Calculated properties

| Crystal | Case | Theory | Lowest Wiberg bond order from V to Cl | Highest Wiberg bond order from V to Cl | Wiberg bond order from V to oxo | Lowest Wiberg bond order from V to water | Highest Wiberg bond order from V to water |
|---|---|---|---|---|---|---|---|
| [VOCl₂(H₂O)₃] (solvent: water) | distorted octahedral, S = 1/2 | ωB97M-V/SMD//B3LYP-D4 with no outer waters | 0.52 | 0.53 | 2.11 | 0.14 | 0.32 |